Calculated properties

Task: estimate the r²SCAN+rVV10//rev-vdW-DF2 result for the elementary step C₂H₆* → 2CH₃* on the Ir(100) surface (remark: the same calculation in rev-vdW-DF2 missed its lab check; only an estimate, as no saddle converged).
Answer: forward activation barrier from the adsorbed reactant 1.39 eV and transition-state level on the energy profile, with the gas-phase reactant as zero 0.99 eV

Task: estimate the optB88-vdW//rev-vdW-DF2 result for the reaction Ni(cyclo[C(CHCH3)CHCHCHCH])(EtCp)* → Ni(EtCp)* + cyclo[C(CHCH3)CHCHCHCH]* on Al-terminated Ni2Al3(10-11) (remark: the same calculation in rev-vdW-DF2 missed its lab check).
Answer: forward activation barrier from the adsorbed reactant 0.32 eV

Task: estimate the r²SCAN+rVV10//rev-vdW-DF2 result for CH₃CH(CH₂)CH₃ elimination from surface Al(CH₃CH(CH₂)CH₃)2 leaving Al(CH₃CH(CH₂)CH₃)* and adsorbed CH₃CH(CH₂)CH₃ on Al-terminated NiAl(100) (remark: the same calculation in rev-vdW-DF2 missed its lab check; the saddle has no imaginary mode on a rigid slab; the barrier may be too low, as DFT didn't follow the whole path).
Answer: forward activation barrier from the adsorbed reactant 0.22 eV

Task: estimate the optB88-vdW//rev-vdW-DF2 result for the reaction Ti(CH3CH(CH3)O)4* → Ti(CH3CH(CH3)O)3* + CH3CH(CH3)O* on Si-terminated C54-TiSi2(111) precovered with 13.2 H per nm² (1.82 nm² cell) (remark: the same calculation in rev-vdW-DF2 missed its lab check on clean surfaces' barriers; the surface itself rearranges; the layer has a lower arrangement that the search missed; the saddle has no imaginary mode on a rigid slab; the search may have missed a lower arrangement of the layer; may include a further rebuilding of the surface).
Answer: forward activation barrier from the adsorbed reactant 1.35 eV

Task: estimate the r²SCAN+rVV10//rev-vdW-DF2 result for NH₃(ads) → NH₂(ads) + H(ads) on Mo(321) at a CH₂CHCH₂ precoverage of 2.7 nm⁻² (lateral cell area: 1.11 nm²) (remark: the same calculation in rev-vdW-DF2 missed its lab check on clean surfaces' barriers).
Answer: forward activation barrier from the adsorbed reactant 0.56 eV, activation energy of the reverse reaction from the separately adsorbed products 1.96 eV and ΔETS relative to the clean surface (gas-phase reference for both) 0.35 eV

Q: What does r²SCAN+rVV10//rev-vdW-DF2 give for adsorbed CH₂ → adsorbed CH + adsorbed H on θ-CuAl₂(101) with Al/Cu termination (remark: the same calculation in rev-vdW-DF2 missed its lab check)?
A: The forward activation barrier from the adsorbed reactant is 1.09 eV.

Task: estimate the optB88-vdW//rev-vdW-DF2 result for the reaction Ru(Me-amd)* → Ru(CH3NC(CH3)NCH2)* + H* on Al/Ru-terminated RuAl(110) (Me-amd: N,N'-dimethylacetamidinate) (remark: the same calculation in rev-vdW-DF2 missed its lab check).
Answer: forward activation barrier from the adsorbed reactant 0.62 eV

Q: What does optB88-vdW//rev-vdW-DF2 give for Rh–acac bond scission in Rh(acac)(CO)₂* yielding Rh(CO)₂* + acac* on Rh(211) precovered by 7.9 O per nm² (1.78 nm² cell, acac: acetylacetonate) (remark: the same calculation in rev-vdW-DF2 missed its lab check on clean surfaces' barriers; the surface itself rearranges; DFT didn't follow the whole path)?
A: The forward activation barrier from the adsorbed reactant is 0.73 eV and the transition-state level on the energy profile, with the gas-phase reactant as zero is -1.13 eV.

Q: What does RPBE//rev-vdW-DF2 give for the surface step Co(CH₂CHCH₂)(CO)₃(ads) → Co(CO)₃(ads) + CH₂CHCH₂(ads) on Co/Si-terminated CoSi(100) with a preadsorbed N(CH₃)₂ coverage of 2.6 nm⁻² (lateral cell area: 1.56 nm²) (remark: an adsorbed state may be short-lived; the path may rise further; only an estimate, as no saddle converged; further bonds break past the saddle; the reactant is unbound in this method, so this means little)?
A: The forward activation barrier from the adsorbed reactant is 0.40 eV.

Task: estimate the optB88-vdW//rev-vdW-DF2 result for HF* dissociation to F* + H* on Al-terminated ZrAl₃(110) (D0₂₃ structure) (remark: the same calculation in rev-vdW-DF2 missed its lab check).
Answer: forward activation barrier from the adsorbed reactant 0.08 eV and transition-state level on the energy profile, with the gas-phase reactant as zero -0.20 eV

Q: What does optB88-vdW//rev-vdW-DF2 give for the reaction SiHCl₃* → SiCl₃* + H* on Ni-terminated δ-Ni₂Si(100) (axes b < a < c) precovered with 5.7 CO per nm² (lateral cell area: 1.05 nm²) (remark: the same calculation in rev-vdW-DF2 missed its lab check on clean surfaces' barriers; the layer rearranges into a higher form than its reference, and a lower one may exist; it may split as it lands)?
A: The forward activation barrier from the adsorbed reactant is 0.15 eV.

Q: What does RPBE//rev-vdW-DF2 give for the reaction Co(CH3C(CH2)CH3)(tmeda)Cl* → Co(tmeda)Cl* + CH3C(CH2)CH3* on Al/Co-terminated CoAl(110) (tmeda: tetramethylethylenediamine) (remark: a bond is so stretched that an adsorbate may be little more than its pieces)?
A: The forward activation barrier from the adsorbed reactant is 0.26 eV.